Computed values

At the rSCAN level, NiSi2 (Pnnm) shows a density of states within about 0.4 eV of the Fermi energy of 0.300 states/eV per atom.
At the r2SCAN level, Ti2FeAuCo2Al2 (P-4m2) (under biaxial strain of -0.75% in the (001) plane) shows a density of states within about 0.4 eV of the Fermi energy of 0.325 states/eV per atom and a largest local magnetic moment (spin contribution) of 1.480 μ_B.
At the r2SCAN level, NiPtAuZn (P4/mmm) (FM) shows a net magnetization of 0.2 Bohr magnetons per atom.
At the GAM level, LiCuAg3Zn4 (Imm2) (+0.5% biaxial strain in the (010) plane) shows a calculated band-gap energy of 0.0 eV.